Calculated properties

[r²SCAN+rVV10] fcc Cu(100) on a high-temperature BaSiO₃(001) substrate (remark: this method failed a lab check: work of separation): work of separation = 0.685 J/m²
[r²SCAN+rVV10] tetragonal Bi₂O₂Te(103) on a tetragonal BaTiO₃(210) substrate: work of separation = 1.29 J/m², shortest distance across = 1.94 Å, interface dipole = 0.552 eV
[r²SCAN+rVV10] face-centered cubic Au(111) on an orthorhombic LaFeO₃(110) substrate (remark: this method failed a lab check: work of separation): work of separation = 0.626 J/m²
[r²SCAN+rVV10] orthorhombic K₂S₃(010) on a hexagonal CdSe(112̄0) substrate: work of separation = 0.484 J/m², shortest distance across = 2.59 Å, interface dipole = -2.14 eV
[r²SCAN+rVV10] P42/mnm SnO2(101) on P-3m1 CaMg2As2(0001): work of separation = 1.78 J/m², shortest distance across = 1.90 Å, interface dipole = 1.80 eV
[r²SCAN+rVV10] tetragonal Sn(100) on an anti-ThCr2Si2-type La₂BiO₂(103) substrate, lattice match 2: work of separation = 0.752 J/m², shortest distance across = 2.21 Å, contact potential = 0.515 eV
[r²SCAN+rVV10] Pnma SnSe(100) on F-43m ZnSe(110): work of separation = 0.264 J/m², shortest distance across = 3.27 Å, interface dipole = -0.0694 eV
[r²SCAN+rVV10] monoclinic YNbO₄(221̄) on a cubic CaF₂(111) substrate: work of separation = 1.37 J/m², shortest distance across = 2.16 Å, interface dipole = -0.0220 eV
[r²SCAN+rVV10] trigonal CaMg₂N₂(0001) on a cubic AgBr(111) substrate: work of separation = 0.867 J/m², shortest distance across = 2.21 Å, interface dipole = -1.88 eV
[r²SCAN+rVV10] P-3m1 Hf2N2S(01-11) on I41/amd ThCl4(101): work of separation = 0.813 J/m², shortest distance across = 2.30 Å, interface dipole = -0.256 eV
[r²SCAN+rVV10] tetragonal CoPt(001) on an orthorhombic Ti₆Ge₅(010) substrate, lattice match 2: work of separation = 4.07 J/m², shortest distance across = 2.37 Å, contact potential = 0.519 eV
[r²SCAN+rVV10] tetragonal Ta₂Ni(101) on a monoclinic NbSb₂(101̄) substrate: work of separation = 2.84 J/m², shortest distance across = 2.47 Å, contact potential = -0.386 eV
[r²SCAN+rVV10] monoclinic Nb₆C₅(111̄) on a half-Heusler LiAlGe(110) substrate (remark: this method failed a lab check: work of separation): work of separation = 2.29 J/m²
[r²SCAN+rVV10] trigonal HfS₂(0001) on a rhombohedral BaSnF₆(112̄0) substrate: work of separation = 0.216 J/m², shortest distance across = 2.94 Å, interface dipole = -0.192 eV
[r²SCAN+rVV10] TiN(001) coating on N-terminated TaN(101̄2) (tungsten carbide structure): work of separation = 1.51 J/m², work of adhesion (at most twice the metal's surface energy) = 1.51 J/m², contact angle = 98.7 degrees, spacing = 1.94 Å
[r²SCAN+rVV10] MgAgAs-type HoAuSn(110) on a cubic Ge(110) substrate: work of separation = 1.98 J/m², shortest distance across = 2.57 Å, interface dipole = -0.690 eV